| Formula | Case | Theory | e²qQ/h of ²⁷Al [MHz] | Spin density integrated over the atom's Voronoi cell [electrons] |
|---|---|---|---|---|
| wurtzite AlN | Cr(Al) defect, charge -1, spin 2, about C3v symmetry, nucleus: Al with 4 N at 1.88 to 1.90 Å, 5.36 Å from the atom with the most spin, mean of 6 alike | PBEsol on HSE06 geometries | 1.91 | 0.001 |
| sapphire (Al2O3) | Ag(i) defect, charge +2, spin 1/2, about Ci symmetry, nucleus: Al with 6 O at 1.79 to 2.10 Å, 2.3 Å from the atom with the most spin, mean of 2 alike | PBEsol on HSE06 geometries | -1.47 | -0.004 |